[B3LYP-D4/C-PCM] second Si–N cleavage intermediate of Si(NH2)F2-NH2 (SiN_x cluster model) in water with OH⁻ as the attacking species, 3 further explicit waters, etchant at 1 mol/L, associative path; at this point: adduct: Si–N(leaving group) distance = 1.987 angstrom, internuclear separation R(Si–O) of the new bond = 1.648 angstrom, entering group–reaction centre–leaving group bond angle = 92 °
[ωB97X-D3(BJ)] gaseous SiN⁻, singlet, anion of: silicon mononitride: Si–N interatomic distance = 1.572 angstrom
[B3LYP-D4/C-PCM] second transition state in the aqueous cleavage of the Si-N bond of Si(OH)2-NH in the ring Si(OH)2NH(SiH2NH) (a cluster model of silicon nitride) by water, 3 further explicit waters, in pure water, associative path; at this point: Si-N breaks and 3 H transfers: Si–N(leaving group) distance = 2.343 angstrom, magnitude of the imaginary wavenumber = 146 cm⁻¹
[B3LYP-D4/C-PCM] second transition structure in the reaction where the OH⁻ anion cleaves the Si–N bond of Si(NH2)2F–NHSiH3 (a molecular model of silicon nitride) in water, no further explicit waters, etchant at 1 mol/L, associative path; at this point: Si-N breaks and H transfer: Si–N(leaving group) distance = 2.645 angstrom, magnitude of the imaginary wavenumber = 193 cm⁻¹
[B3LYP-D4/C-PCM] second intermediate in the aqueous cleavage of the Si-N bond of Si(NH2)2(OH)-NHSiH3 (a cluster model of silicon nitride) by water (helped by F⁻), 3 further explicit waters, etchant at 1 mol/L, associative path; at this point: adduct: Si–N(leaving group) distance = 1.747 angstrom
[B3LYP-D4/C-PCM] second intermediate in the aqueous cleavage of the Si-N bond of Si(OPO(OH)2)(OH)2-NHSiH3 (a cluster model of nitride in phosphoric acid) by HF2⁻, 3 further explicit waters, etchant at 1 mol/L, associative path; at this point: adduct: Si–N(leaving group) distance = 1.953 angstrom, internuclear separation R(Si–F) of the new bond = 1.700 angstrom, entering group–reaction centre–leaving group bond angle = 178 °
[B3LYP-D4/C-PCM] aqueous Si(OH)3-NHCH3, before any attack on the bond shown by the dash: Si–N(leaving group) distance = 1.690 angstrom
[B3LYP-D4/C-PCM] the third intermediate in the aqueous cleavage of the Si-N bond of SiF3-NHSiH3 (a cluster model of silicon nitride) by water, 3 further explicit waters, in pure water, associative path; at this point: adduct: Si–N(leaving group) distance = 1.977 angstrom, internuclear separation R(Si–O) of the new bond = 1.636 angstrom, entering group–reaction centre–leaving group bond angle = 87 °
[B3LYP-D4/C-PCM] third transition state in the aqueous cleavage of the Si-N bond of Si(NH2)3-NHSiH3 (a cluster model of silicon nitride) by water (helped by ethylenediamine), 3 further explicit waters, etchant at 1 mol/L, associative path; at this point: H transfer: Si–N(leaving group) distance = 1.783 angstrom, magnitude of the imaginary wavenumber = 979 cm⁻¹
[B3LYP-D4/C-PCM] fourth intermediate in the aqueous cleavage of the Si-N bond of Si(NH2)3-NHSiH3 (a cluster model of silicon nitride) by HF with H3O⁺, 3 further explicit waters, etchant at 1 mol/L, its parts already together, associative path; at this point: adduct: Si–N(leaving group) distance = 1.911 angstrom
[B3LYP-D4/C-PCM] second intermediate in the aqueous cleavage of the Si-N bond of Si(NH2)2F-NH2 (a cluster model of silicon nitride) by water, 3 further explicit waters, in pure water, associative path; at this point: adduct: Si–N(leaving group) distance = 1.989 angstrom, internuclear separation R(Si–O) of the new bond = 1.695 angstrom, entering group–reaction centre–leaving group bond angle = 86 °
[B3LYP-D4/C-PCM] fourth transition state in the aqueous cleavage of the Si-N bond of Si(NH2)F2-NH2 (a cluster model of silicon nitride) by HF2⁻, 3 further explicit waters, etchant at 1 mol/L, associative path; at this point: Si-N breaks: Si–N(leaving group) distance = 2.981 angstrom, magnitude of the imaginary wavenumber = 104 cm⁻¹
[B3LYP-D4/C-PCM] fourth intermediate in the aqueous cleavage of the Si-N bond of Si(NH2)3-NHSi(NH2)3 (a cluster model of silicon nitride) by HF with H3O⁺, 3 further explicit waters, etchant at 1 mol/L, its parts already together, associative path; at this point: adduct: Si–N(leaving group) distance = 1.806 angstrom
[B3LYP-D4/C-PCM] second transition state in the aqueous cleavage of the Si-N bond of Si(OH)2-NH in the ring Si(OH)2NH(SiH2NH) (a cluster model of silicon nitride) by HF with H3O⁺, 3 further explicit waters, etchant at 1 mol/L, its parts already together, associative path; at this point: Si-N breaks: Si–N(leaving group) distance = 2.403 angstrom, magnitude of the imaginary wavenumber = 148 cm⁻¹
[B3LYP-D4/C-PCM] fourth transition state in the aqueous cleavage of the Si-N bond of Si(NHSiH3)3-NH2 (a cluster model of silicon nitride) by water (helped by H2SO4), 3 further explicit waters, etchant at 1 mol/L, its parts already together, associative path; at this point: Si-N breaks: Si–N(leaving group) distance = 2.659 angstrom, magnitude of the imaginary wavenumber = 108 cm⁻¹
[B3LYP-D4/C-PCM] seventh transition state in the aqueous cleavage of the Si-N bond of Si(NH2)3-N(SiH3)2 (a cluster model of silicon nitride) by water (helped by HF), 3 further explicit waters, etchant at 1 mol/L, associative path; at this point: Si-N breaks: Si–N(leaving group) distance = 2.492 angstrom, magnitude of the imaginary wavenumber = 100 cm⁻¹